DFT results

tetragonal barium titanate, hydrogen interstitial by HSE (remark: the perfect host is probably unstable at 0 K) → distance from the H atom to its nearest neighbour, O (charge +1) 0.96 Å